Computed values

[r2SCAN+D3(BJ)-ATM] TiNb4 [C2/m], (001) surface, 8.3 Å film: theoretical electronic band gap = 0.00 eV